Simulation summary

Crystal; Case; Method; Largest C-Sn-H angle [degrees]
gaseous SnHEt3⁺; doublet, cation of: triethylhydridotin; ωB97X-D3(BJ); 118